Computed values

- CH3N(C)CHCN(CH)CH3 adsorbed on Co(0001): RPBE//rev-vdW-DF2 (remark: the same calculation in rev-vdW-DF2 missed its lab check) energy of formation from CH4(g), NH3(g) and H2(g) 9.98 eV
- InGaZnO4 in non-crystalline form, reaction In-O + H2O → In-OH + H-O of one molecule with one In-O bond, at one 2.09 Å bond picked as typical, with the attacked In bonded to 5 O, and the leaving O to 1 Ga, 1 Zn and 1 In at angles of 102° and 137° to the bond: transition-state theory on r2SCAN+rVV10 (remark: not checked against measurements; a learned potential made the glass; other bonds change too; the search is unsure in glasses with a metal; includes the molecule's move from another atom, where it may react more easily; rough, as the saddle's unstable mode wasn't resolved; the attacked bond doesn't fully break; no tunnelling or back reaction) log10 of the rate constant in s⁻¹ from the pre-reaction complex at 400 °C 2.0, log10 of the rate constant in s⁻¹ from the pre-reaction complex at 900 °C 6.8
- diamond cubic elemental silicon [Fd-3m, #227], As_{i} defect, charge -1: r2SCAN (remark: such values missed their lab check; one k-point can split like atoms by about 0.3 eV; the frozen core may make Si's shifts 10 to 20% too large) Si 2p ΔBE (initial state, defective minus perfect crystal, 3-atom average at 4.0 Å from the defect center) -0.26 eV, Si 2p ΔBE (initial state, defective minus perfect crystal, 2-atom average at 4.7 Å from the defect center) -0.42 eV, Si 2p ΔBE (initial state, defective minus perfect crystal, 2-atom average at 5.1 Å from the defect center) -0.33 eV
- amorphous SiO2 with 4.1×10¹⁴ OH/cm², reaction O-H* + Ru(EtCp)2 → O-Ru(EtCp)* + EtCpH (Ru(EtCp)2 = bis(ethylcyclopentadienyl)ruthenium) at a full inhibitor layer of 1,2,4-triazole (bound by triazole + OH* → C2H2N3* + H2O; 3.4 per nm²), less one molecule per cell,, 1.45 nm² cell, gas at 10 Pa: transition-state theory on r2SCAN+rVV10 (remark: not checked against measurements; one patch of a glass that a learned potential made; the slab has a lower form; with estimated vibrations) activation energy of the reaction from the adsorbed state, from the local Arrhenius slope at 250 °C 2.18 eV, log10(A / s⁻¹) for the reaction from the adsorbed state at 250 °C 11.1, log10[k(250 °C)/s⁻¹] for the adsorbed precursor state reacting -9.9, base-10 logarithm of the reverse rate coefficient in s⁻¹ at 250 °C 4.6, E_a,des of the gaseous product at 250 °C (Arrhenius) 1.17 eV, log10 of the product desorption prefactor in s⁻¹ (250 °C) 17.7
- Pt(111), with a quarter layer of O in fcc hollows (2×2), band of the antisymmetric Pt-O stretch of O bonded to three Pt (8 modes per cell), 1.1 nm² cell: r2SCAN+rVV10 mean bond length ⟨r⟩ of the stretching bonds 2.019 Å, bond-parallel Cartesian force constant k_∥ between the two bonded atoms 9.4 eV/Å²
- Mo(321) with adsorbed CH4: optB88-vdW//rev-vdW-DF2 (remark: the same calculation in rev-vdW-DF2 missed its lab check) chemisorption or physisorption energy (negative if bound) -0.25 eV
- Ir [Fm-3m], free-standing 1.11 nm thick (111) film, 5 atomic layers, with 7.8 H atoms/nm² adsorbed in an ordered layer on the top face, 300 K, current along [10-1]: RPBE on rescaled r2SCAN geometries (remark: not checked against measurements) width-normalized ballistic conductance 21.0 G₀/nm, conductance per unit cross-section in the ballistic limit 1.45 ×10¹⁵ S/m², (G_bal/A)/(G_bal/A)_bulk 0.729, ratio of electrical conductivity to that of the bulk for a common constant relaxation time 0.523, ballistic conductance normalised by that of the bare film for the same transport direction 0.810
- non-crystalline In–Ga–Zn oxide with [In]:[Ga]:[Zn] = 4:1:1, Zn atom (neighbours O at 1.88, 1.90 and 2.05 Å; nearest metal In at 2.90 Å; 1.92 Å from the defect) at an O vacancy holding one H (charge 0; as H on metal; the missing O was bonded to 2 In, 1 Ga and 1 Zn; nearest metals Zn at 1.9 Å, In at 1.9 Å, Zn at 2.7 Å, In at 2.7 Å and In at 3.5 Å): HSE06 on r2SCAN geometries (remark: not checked against measurements; a learned potential made the glass; it may ionize in a larger cell; the isotropic part lacks core polarization; this form is never the stable one in HSE06) Fermi contact term a_iso for ⁶⁷Zn 213 MHz, ⁶⁷Zn HFC tensor principal value of least magnitude 202 MHz, principal value of A(⁶⁷Zn) with the second-largest magnitude 205 MHz, ⁶⁷Zn hyperfine coupling A_zz (largest-magnitude principal value) 232 MHz
- non-crystalline In–Ga–Zn oxide with [In]:[Ga]:[Zn] = 1:2:1, O atom (bonded to 2 In and 1 Ga; 3.49 Å from the defect) at interstitial H (charge -1; as a hydroxyl; nearest metals In at 2.6 Å, Ga at 2.6 Å, In at 2.6 Å, Ga at 2.9 Å and Ga at 3.3 Å): r2SCAN (remark: not checked against measurements; a learned potential made the glass; metals trap two of the electrons, and in HSE06 such forms are almost never as stable as charge +1; includes a lasting rearrangement of the glass; without the cell's charged background, about 0.2 eV higher per unit of positive charge; with the core hole its sign may differ) O 1s XPS binding energy shift (initial-state approximation) referenced to the mean of all O sites in the defect-free film 0.07 eV, initial-state ΔBE(O 1s) vs. the same atom without the defect 0.36 eV
- cyclo[C(CH3)CH2CH2CH2CH] adsorbed on Si-terminated ZrSi2(021) (axes c < a < b): r2SCAN+rVV10//rev-vdW-DF2 (remark: the same calculation in rev-vdW-DF2 missed its lab check) chemisorption or physisorption energy (negative if bound) -1.24 eV, reaction energy of formation from gaseous CH4 and gaseous H2 4.70 eV
- the aqueous oxidation of the Ge-H bond of GeH(SiH3)(OH)-H (a cluster model of SiGe) by H2O2, 3 further explicit waters, etchant at 1 mol/L, one-step oxidation: LC-ωPBE-D3(BJ)/SMD//B3LYP-D4 (remark: this method missed its lab check; B3LYP-D4 and ωB97M-V disagree, so the saddle may be misplaced; ωB97M-V's barriers for Ge and SiGe are far above those from measured etch rates) Δ‡G at 25 °C (greatest increase from the reactants or any preceding local minimum) 186.9 kJ/mol, log₁₀(k_TST/s⁻¹) per bond (25 °C, [etchant] = 1 M) -20.0
- clean (111) facet of Cu, reaction RuO4 → RuO4* (between the inhibitors) at a full inhibitor layer of aniline (bound by aniline → C6H6N* + ½ H2; 5.4 per nm²), less one molecule per cell,, 1.48 nm² cell: optB88-vdW//r2SCAN+rVV10 (remark: not checked against measurements) final-state energy with products adsorbed, relative to reactants at infinite separation -2.42 eV
- amorphous Si3N4 with 4.3 NH2 and 4.3 NH per nm², reaction N-H* + SiPh(OMe)3 → N-SiPh(OMe)2* + MeOH (SiPh(OMe)3 = trimethoxy(phenyl)silane), 1.16 nm² cell: r2SCAN+rVV10 (remark: its edge-sharing tetrahedra may be unusually reactive; one patch of a glass that a learned potential made; the slab has a lower form) length of the Si-N bond created by the reaction, measured in the product 1.69 Å
- F2/chlorinated m-HfO2(-111) with 2.3 terminal + 6.9 bridging Cl nm⁻², coverage 0.76 per nm², intact: RPBE-D3//r2SCAN+rVV10 (remark: not checked against measurements; at best metastable, as a reacted form is lower in r2SCAN+rVV10) E_slab+ads − E_slab − E_ads,free -0.18 eV
- the gas-phase dissociative electron attachment e⁻ + SeO2F → SeOF⁻ + O: r2SCAN-D4//ωB97X-D3(BJ) (remark: not checked against measurements) minimum energy thermochemically required for the reaction at 0 K 1.13 eV
- reaction Co(tmeda)* → Co* + tmeda* on Si-terminated CoSi2(111) precovered with 2.7 Co per nm², 1.12 nm² cell, tmeda: tetramethylethylenediamine: r2SCAN+rVV10//rev-vdW-DF2 (remark: the same calculation in rev-vdW-DF2 missed its lab check on clean surfaces' barriers; may include the slab's own magnetism; the barrier may be far too high, as the path may not begin at the reactant's lowest pose) energy barrier for the surface reaction from the adsorbed initial state 1.49 eV, reverse reaction barrier with respect to separately adsorbed products 1.47 eV
- an O vacancy near the interface of amorphous SiO2 on amorphous InGaZnO4 (model 2), 1.8 Å into the amorphous SiO2 from interface 1, total charge 0, reaction: Si-Si + H2 → Si-H + H-Si: RPBE + transition-state theory with a kT/h prefactor (remark: one path at one site in one model; not checked against measurements) log10(k_forward [s⁻¹]), ZPE included, at 125 °C -8.9, log10(k_forward [s⁻¹]), ZPE included, at 400 °C 0.3, log10 of the ZPE-corrected reverse rate constant in s⁻¹ at 125 °C -20.1, log10 of the ZPE-corrected reverse rate constant in s⁻¹ at 400 °C -6.4
- clean (0001) facet of Ru, bis(2,4-dimethylpentadienyl)ruthenium adsorbed on a full inhibitor layer of (dimethylamino)trimethylsilane (bound by SiMe3(NMe2) → SiC5H14N* + ½ H2; 1.9 per nm²), less one molecule per cell,, 1.57 nm² cell: rev-vdW-DF2//r2SCAN+rVV10 (remark: not checked against measurements; the inhibitors move aside, over an unknown barrier) adsorption energy for molecular (undissociated) adsorption, negative if favorable -1.58 eV
- wurtzite gallium(III) nitride, V_{N}–V_{Ga} complex, charge -1, spin 1/2, about C1 symmetry, nucleus: Ga with 4 N at 1.95 Å, 3.49 Å from the atom with the most spin: r2SCAN on HSE06 geometries ⁶⁹Ga quadrupole coupling constant 1.77 MHz, spin-up minus spin-down electron count in the atom's Voronoi cell -0.002 electrons
- RhAl(110) slab with Al/Rh termination and a CO adsorbate layer, 1.01 nm² cell: r2SCAN+rVV10//rev-vdW-DF2 (remark: not checked against measurements) ΔE_ads per adsorbate (mean, 1.0 nm^-2, negative = exothermic) -2.06 eV, ΔE_ads per adsorbate (mean, 4.0 nm^-2, negative = exothermic) -2.04 eV, ΔE_ads per adsorbate (mean, 5.9 nm^-2, negative = exothermic) -1.91 eV, ΔE_ads per adsorbate (mean, 7.9 nm^-2, negative = exothermic) -1.74 eV, ΔE_ads per adsorbate (mean, 9.9 nm^-2, negative = exothermic) -1.48 eV, ΔE_ads per adsorbate (mean, 11.9 nm^-2, negative = exothermic) -1.31 eV
- Be-doped rock-salt MgO (4 Be replacing Mg in 16 formula units), one quasi-random cell, (001) film at -1% biaxial strain, space group P1, pseudocubic axes a ≤ b: r2SCAN+rVV10 (remark: not checked against measurements; includes local shifts around the defects) mean polar displacement Δ_Mg along a 0.040 Å, mean Mg polar displacement ⟨u_b⟩ 0.045 Å, average polar displacement of Mg along c 0.079 Å, ionic polarisation (point-charge model, formal valences) 51.1 μC/cm2
- dissociation of adsorbed Mo(CO)3 into adsorbed Mo(CO)2 and CO on the Si-terminated (112) surface of tetragonal MoSi2: rev-vdW-DF2 (remark: this method puts whole depositions too far uphill) reaction energy at infinite separation of the adsorbed species 0.52 eV
- the gas-phase dissociative electron attachment e⁻ + MoCpH(CO)2 → MoCp(CO)2 + H⁻: PBE0-D3(BJ)//ωB97X-D3(BJ) (remark: not checked against measurements; a ground state's spin is unsure) minimum energy thermochemically required for the reaction at 0 K 2.04 eV
- Si(100)-(2×1), with one H on each dimer atom versus amorphous SiO2 with 4.1 OH per nm², initial uptake of tricarbonyl(trimethylenemethane)ruthenium after the inhibitor butylphosphonic acid (100 Pa; a full layer wherever it stays), precursor at 10 Pa: transition-state theory on HSE06-D3(BJ)//r2SCAN+rVV10 (no better than guessing on published processes) (remark: r2SCAN+rVV10 missed its lab check on sticking probabilities; first steps on ideal surfaces, not a film's selectivity; one patch of a glass that a learned potential made; the reference surface relaxed to a lower form; the slab has a lower form; this approach missed its lab check on selectivity; uptake on H-terminated Si is rough; uptake on SiO2 may be too high) log10 uptake selectivity (rate on H-terminated Si over rate on SiO2) at 150 °C 4.6, log10 uptake selectivity (rate on H-terminated Si over rate on SiO2) at 250 °C 4.2, log10 uptake selectivity (rate on H-terminated Si over rate on SiO2) at 350 °C 3.8
- amorphous indium gallium oxide with an atomic In:Ga ratio of 3:1, In atom (bonded to 6 O; 3.41 Å from the defect) at an O vacancy holding one H (charge -1; as H on metal; the missing O was bonded to 2 In and 1 Ga; nearest metals In at 2.0 Å, In at 2.0 Å, In at 3.4 Å, In at 3.4 Å and In at 3.5 Å): LAK on r2SCAN geometries (remark: such values missed their lab check, which had only other elements; a learned potential made the glass; metals trap two of the electrons, and in HSE06 such forms are almost never as stable as charge +1) ¹¹⁵In quadrupolar coupling constant C_Q 314 MHz
- amorphous TiO2 with 4.1×10¹⁴ OH/cm², trichloro(cyclopentadienyl)hafnium adsorbed, 1.46 nm² cell: transition-state theory on optB88-vdW//r2SCAN+rVV10 (remark: not checked against measurements; one patch of a glass that a learned potential made) molecular desorption activation energy from the local Arrhenius slope at 250 °C 1.57 eV, log10 of the molecular desorption rate constant in s⁻¹ at 150 °C 0.4, log10 of the molecular desorption rate constant in s⁻¹ at 250 °C 4.0, log10 of the molecular desorption rate constant in s⁻¹ at 350 °C 6.4, log10 of the molecular desorption rate constant in s⁻¹ at 450 °C 8.2
- LiCu2Ge [Fm-3m], r2SCAN structure: HSE06 average carrier speed at the Fermi level 13.2 ×10⁵ m/s
- reaction Ta((CH3)3CNH)(NH2)* + H* → Ta(NH2)* + (CH3)3CNH2* on N-terminated ε-TaN(10-11): RPBE//rev-vdW-DF2 E_a relative to separately adsorbed reactants 2.05 eV
- single gas-phase pair of neutral Ca and V atoms, lowest electronic state found, the interaction energy over the bare nuclei's repulsion: scalar-relativistic r2SCAN (remark: not checked against measurements; r2SCAN's free V atom has a configuration that isn't the lowest in CCSD(T)) screening function of the repulsive pair potential at 0.8 Å 0.0216, screening function of the repulsive pair potential at 0.9 Å 0.0154, screening function of the repulsive pair potential at 1 Å 0.0112, screening function of the repulsive pair potential at 1.1 Å 0.00797, screening function of the repulsive pair potential at 1.2 Å 0.00567, screening function of the repulsive pair potential at 1.3 Å 0.00398
- (2×1) phase of H-covered Si(001), reaction GeH2(g) + H* → GeH3* (insertion in a surface bond) at a surface Ge atom next to Ge, 2.36 nm² cell: r2SCAN+rVV10 (remark: not checked against measurements) pre-reaction adsorption energy, negative when bound -1.08 eV, energy of the product relative to the separated reactants -2.39 eV
- loss of one H atom from adsorbed C2H4 to the surface, forming CH2CH* and H*, on Al-terminated Al3Ti(110): rev-vdW-DF2 (remark: this method missed its lab check) energy barrier for the surface reaction from the adsorbed initial state 0.86 eV, apparent activation barrier, referenced to the gas-phase reactant 0.38 eV
- the gas-phase dissociative ionization e⁻ + TaO2 → TaO⁺ + O + 2 e⁻: r2SCAN-D4//ωB97X-D3(BJ) (remark: not checked against measurements) minimum energy thermochemically required for the reaction at 0 K 14.89 eV